Computed values

With PBEsol, we obtain for Nb substituting for Ti in Ti2Rh6B (Fm-3m) (1 in 8) a density of states N(E) averaged over approximately EF ± 0.4 eV of 0.527 states/eV per atom.

Calculations on InSbTe3 (Pnma) with HISS yield an electron effective mass m* of 0.32 mₑ.

With r2SCAN, we obtain for the (100) surface of Nb₈Mn (I4/mmm) (film thickness 19.3 Å) a workfunction of 3.75 eV.

Calculations on the (110) surface of TaRu₂In (P4/mmm) (film thickness 6.7 Å) with HSE06 yield a theoretical Eg of 0.00 eV.

With r²SCAN+D3(BJ), we obtain for a sheet of Cu₂MoCl₆ (R3̄) (number of layers: 2) a theoretical Eg of 0.00 eV.

With r2SCAN, we obtain for Sb substituting for Ta in ZrTi2TaN4 (P2/m) (1 in 4) a unit cell dimension a of 5.378 Å, a b-axis lattice constant of 3.108 Å, a length of lattice vector c of 5.395 Å, a doped-site bond distance d_avg, averaged over the 6 nearest neighbours of 2.257 Å and a volume change per atom of 2.192 %.

Calculations on a neutral Zn vacancy (site 3 of 7) in Zn7S4Te3 (R3m) (42-atom cell, from the pure elements) with optPBE-vdW (remark: doubtful: it includes the strain energy of another functional's geometry) yield a formation energy of 3.31 eV.

Calculations on a neutral Pd vacancy (site 3 of 3) in La₂Pd₄GeAs₃ (P4̄m2) (supercell size: 30 atoms) with HSE06 yield a density of states N(E) averaged over approximately EF ± 0.4 eV of 0.360 states/eV per atom.

Calculations on an In substitutional on W in W₂C (P3̄1m) (sublattice concentration 1/18) with r²SCAN+SOC yield a density of states N(E) averaged over approximately EF ± 0.4 eV of 0.473 states/eV per atom.

Calculations on a Cl substitutional on S (next to 3 W) in a sheet of TaW₂SnS₈ (sublattice concentration 1/32) with HSE06 yield a substitutional energy of 0.20 eV.

With TM, we obtain for a sheet of HfZr₂STe₅ (Cm) (1L) a workfunction of 4.90 eV.

Calculations on Ba₃SrPt₃ (R3̄) with r²SCAN+SOC yield a cell volume per atom of 34.1 Å^3/atom.

With PET-OMat-S (machine-learned potential), we obtain for the (110) surface of ScHfP₂ (I4₁/amd) (film thickness 9.2 Å) an E_surf of 1.53 J m-2.

With r2SCAN, we obtain for the (010) surface of Sc6Sb5Te (C2/m) (12.3 Å film) an average nearest-neighbor distance ⟨dNN⟩ of 2.881 Å, a z_max − z_min of the slab's atomic positions of 10.77 Å and a shortest interatomic distance of 2.799 Å.

With PBEsol, we obtain for the (112̄0) surface of FeCo₅Pd (R3m) (film thickness 6.3 Å) an average nearest-neighbor distance ⟨dNN⟩ of 2.367 Å, a z_max − z_min of the slab's atomic positions of 5.538 Å and a shortest interatomic distance of 2.298 Å.

Calculations on a Zn substitutional on Cu in CaLaCuSe₂Te (Cmcm) (sublattice concentration 1/6) with r2SCAN yield a theoretical maximum gap around the Fermi energy of 1.180 eV and a theoretical E_LUMO − E_HOMO of 0.000 eV.

With HSE06, we obtain for the (112̄0) surface of NaGdSe₂ (R3̄m) (film thickness 6.2 Å) a theoretical Eg of 1.91 eV.

With HSE06, we obtain for TiNb₂Ru₃ (P3̄m1) a density of states N(E) averaged over approximately EF ± 0.2 eV of 0.863 states/eV per atom.

With r²SCAN+rVV10, we obtain for a Sb substitutional on vanadium (site 3 of 3) in V₃SnO₈ (P1) (sublattice concentration 1/9) a total spin magnetic moment of the cell of 9 μ_B and a maximum local spin moment of 1.429 μ_B.

Calculations on a neutral O vacancy (site 3 of 4) in MgAl₄O₇ (C2/c) (48-site supercell, all Δμ = 0 relative to the elemental phases) with PBEsol yield a formation energy of 6.32 eV.

Calculations on a F substitutional on B (6-fold site) in Ru₂B₃ (P6₃/mmc) (sublattice concentration 1/24) with HSE06 yield a substitutional energy of 3.22 eV.

With HSE06+D3, we obtain for a sheet of Hf₃TiSe₈ (P2/m) (1L) a theoretical direct gap Eg,dir of 0.860 eV.

Calculations on the (001) surface of Co₂Ag₂Cu (C2/m) (film thickness 16.6 Å) with HSE12s (remark: doubtful) yield a workfunction of 4.09 eV.

Calculations on the (112̄0) surface of Sc₂Te₃ (R3̄) (film thickness 10.6 Å) with vdW-DF-cx yield an EA of 4.81 eV.